DFT results

| compound | case | functional | remark | result |
|---|---|---|---|---|
| conversion of adsorbed CH₃CH₂C(O)CHCCCH and adsorbed oxygen into adsorbed CH₂CH₂C(O)CHCCCH and adsorbed OH on Ir(100) | - | harmonic transition-state theory on optB88-vdW//rev-vdW-DF2 | the same calculation in rev-vdW-DF2 missed its lab check on barriers; a lower path, on which other bonds change too, may exist | log10 of the forward rate constant in s⁻¹ (200 °C, per site at unit coverages) -1.4; log10 of the forward rate constant in s⁻¹ (300 °C, per site at unit coverages) 1.0; log10 of the forward rate constant in s⁻¹ (400 °C, per site at unit coverages) 2.8; log10 of the backward rate constant in s⁻¹ (300 °C, per site at unit coverages) -1.2 |
| CH₃CH₂I* → CH₃CHI* + H* on Ru(0001) at a precoverage of 1.3 COD per nm² | 1.59 nm² cell, cod: 1,5-cyclooctadiene | harmonic transition-state theory on RPBE//rev-vdW-DF2 | a lower path, on which other bonds change too, may exist; may be too fast, as any rise to the separated fragments isn't counted; a reactant or product has no intact minimum; further bonds break past the saddle | log10 of the forward rate constant in s⁻¹ (200 °C) 3.4; log10 of the forward rate constant in s⁻¹ (300 °C) 5.0; log10 of the forward rate constant in s⁻¹ (400 °C) 6.1 |
| reaction MoHCp(CO)3* + H* → MoH(CO)3* + CpH* on Mo(110) precovered with 11.4 H per nm² | lateral cell area: 1.75 nm² | harmonic transition-state theory on rev-vdW-DF2 | this method missed its lab check on clean surfaces' barriers; it may split as it lands; the barrier may be far too high, as the path may not begin at the reactant's lowest pose; the path's real top is probably higher; only an estimate, as no saddle converged; may be too fast, as any rise to the separated fragments isn't counted | log10 of the forward rate constant in s⁻¹ (200 °C, per site at unit coverages) -30.6; log10 of the forward rate constant in s⁻¹ (300 °C, per site at unit coverages) -22.7; log10 of the forward rate constant in s⁻¹ (400 °C, per site at unit coverages) -17.2 |
| conversion of adsorbed H₂O and adsorbed fluorine into adsorbed HF and adsorbed OH on Rh(100) | - | harmonic transition-state theory on optB88-vdW//rev-vdW-DF2 | the same calculation in rev-vdW-DF2 missed its lab check on barriers; a lower minimum lies just before the saddle; no saddle was found on the path | log10 of the forward rate constant in s⁻¹ (200 °C, per site at unit coverages) 12.1; log10 of the forward rate constant in s⁻¹ (300 °C, per site at unit coverages) 12.4; log10 of the forward rate constant in s⁻¹ (400 °C, per site at unit coverages) 12.7 |
| *CH₃CCHC → *CH₂CCHC + *H on the Al/Ru-terminated RuAl(110) facet | - | harmonic transition-state theory on rev-vdW-DF2 | this method missed its lab check on barriers | log10 of the forward rate constant in s⁻¹ (200 °C) 10.1; log10 of the forward rate constant in s⁻¹ (300 °C) 10.5; log10 of the forward rate constant in s⁻¹ (400 °C) 10.8; log10 of the backward rate constant in s⁻¹ (300 °C, per site at unit coverages) 8.2 |